orthorhombic Rb₂HgTe₂ (Ibam, No. 72) | r²SCAN+rVV10 | effective hole mass parallel to a 0.96 m_e | hole effective mass along b 1.9 m_e | c-axis hole mass mh,c 2.2 m_e